| Formula | Symmetry | Case | Functional | Remark | Result |
|---|---|---|---|---|---|
| AsMgPt | F-43m | - | mBEEF | - | DOS within ~0.4 eV of E$_F$ 0.415 states/eV per atom |
| STeW | Pmma | nanosheet, 1 layer | HSE12 | - | computed direct band gap 1.990 eV |
| AgTlI2 | I4/mcm | (100) surface, 8.2 Å film | HSE | - | mean NN distance 3.048 angstrom; slab thickness between the outermost nuclei 7.249 angstrom; shortest interatomic distance 2.828 angstrom |
| LaAg2Si2 | I4/mmm | (100) surface, 8.5 Å film | SCAN+rVV10 | doubtful: it includes the strain energy of another functional's geometry | surface energy γ 1.56 J/m2 |
| FGaS | R3m | nanosheet, 3 layers | HISS | doubtful: the k-mesh, or the interpolation on it, may be too coarse | work function Φ 2.98 eV |
| AlAu$_2$Mn | P6$_3$/mmc | neutral antisite aluminum on the manganese sublattice, 32-atom cell, from the pure elements | r²SCAN | - | formation energy E$_f$ 0.20 eV |
| (1 0 0) Al$_5$GaMn$_4$ surface | C2/m | 11.8 Å film | GGA-PBEsol | - | net magnetic moment μ 0.83 μB/atom |
| Sc2IrCo | Fm-3m | neutral Sc vacancy, 32-atom cell | HSE | doubtful | total magnetization of the cell 4.835 μ_B |
| (0 1 0) AuGaSe$_2$ surface | Pna2$_1$ | 8.5 Å film | GGA-PBEsol | - | ionization energy 5.54 eV |
| triiron tetraoxide | Amm2 | copper on the iron site (site 1 of 2), 1 in 18 | r²SCAN | - | a-axis lattice constant 9.864 angstrom; lattice parameter b 2.791 angstrom; cell length c 9.788 angstrom; mean distance between the dopant and its 6 nearest neighbours 2.158 angstrom; ΔV/V (per-atom volumes) 0.151 % |
| AtCoO$_6$Sr | P312 | neutral oxygen self-interstitial, 27-atom cell | r²SCAN | - | maximum host-atom displacement Δr$_{max}$ 0.140 angstrom |
| (11-20) F$_6$SrZn$_2$ surface | P-31m | 8.0 Å film | optB88-vdW | - | ionization energy 8.08 eV |
| (0 1 0) AlBInSb$_3$ surface | Imm2 | 8.3 Å film | PET-MAD-S 1.6 (machine-learned potential) | - | surface energy γ 0.55 J/m2 |
| C$_2$Ge$_2$Si$_3$Sn | Fmm2 | neutral lithium interstitial, 32-atom cell, from the pure elements | HSE | doubtful: it includes the strain energy of another functional's geometry | formation energy E$_f$ -0.42 eV |
| CNbSnTi | P-3m1 | - | GAM | - | DOS within ~0.4 eV of E$_F$ 0.509 states/eV per atom |
| Ge$_2$SiSn$_2$ | Cm | - | rev-vdW-DF2 | doubtful: it includes the strain energy of another functional's geometry | formation energy from the elements 0.09 eV atom⁻¹ |